r2SCAN gives tetragonal calcium tantalum oxide (CaTa2O6) [P4_2/mnm, no. 136] a shear modulus of 82 GPa and a Young's modulus of 215 GPa.

r2SCAN predicts that orthorhombic TiAl2 intermetallic [Immm, no. 71] has a net magnetic moment of 0.00 μB per atom.

r2SCAN+rVV10 gives the (001) surface of orthorhombic Ac3SbP2 [Immm, no. 71] a work function of 3.57 eV.

r2SCAN+rVV10 predicts that Cs3Pd4Sn2 [P-6] has a formation energy of -0.21 eV per atom.